{"formula": "BaNiO2", "sg": "Cmcm", "case": "+1.6% biaxial strain in the (100) plane", "xc": "AK13", "remark": "doubtful", "mean electron mass [m_e]": 2.23}
{"formula": "FrCsAu6Se4", "sg": "C2/m", "case": "+2.4% biaxial strain in the (010) plane, other dimensions held", "xc": "r2SCAN meta-GGA", "remark": "doubtful: it relaxed to a cell whose proportions differ from the given one's by over 8%", "mean electron mass [m_e]": 0.37}
{"formula": "hexagonal yttrium oxide", "sg": "#164", "case": "-3% [11-20] uniaxial strain", "xc": "DFT-LDA", "mean electron mass [m_e]": 0.80}
{"formula": "MnGaNO", "sg": "Pca21", "xc": "r2SCAN meta-GGA", "remark": "not the ground state", "mean electron mass [m_e]": 0.18}
{"formula": "beryllium peroxide (BeO₂)", "sg": "#205", "xc": "TM", "mean electron mass [m_e]": 1.69}
{"formula": "SrK₆F₈ (strontium potassium fluoride)", "sg": "#148", "xc": "DFT (PBEsol)", "mean electron mass [m_e]": 0.56}
{"formula": "HgIn₂PbI₃Cl", "sg": "#2", "case": "ordered, space group P1, 47% unlike pairs", "xc": "r2SCAN meta-GGA", "mean electron mass [m_e]": 0.31}
{"formula": "Na2AgP", "sg": "Cmcm", "xc": "r2SCAN meta-GGA", "mean electron mass [m_e]": 0.29}
{"formula": "CsNaPdSe₂ (cesium sodium palladium selenide)", "sg": "#44", "xc": "TASK", "mean electron mass [m_e]": 0.85}
{"formula": "AlPS2Se2", "sg": "P1", "xc": "AM05", "mean electron mass [m_e]": 0.77}
{"formula": "CdZnSSe", "sg": "#160", "case": "+2.25% shear deformation between [1-100] and [0001]", "xc": "DFT (PBEsol)", "mean electron mass [m_e]": 0.10}
{"formula": "hafnium disulfide (HfS₂)", "sg": "#164", "case": "at the lattice parameters of HfSe₂", "xc": "r2SCAN meta-GGA", "mean electron mass [m_e]": 0.77}